RPBE on rescaled r2SCAN geometries run on Cu (Fm-3m), cleavage through a sheet of Ag on Cu sites in the (100) plane, 3.92 Ag per nm² or 1 per 4 primitive cells of the plane, neutral cell, cut between atomic planes 1.79 Å apart (remark: the same calculation in r2SCAN missed its lab check) finished: segregation energy per Ag atom from the bulk to the relaxed fracture surface (negative for an embrittler) = -0.57 eV, relative shift of the relaxed separation work from the pure-crystal value = -13.6 %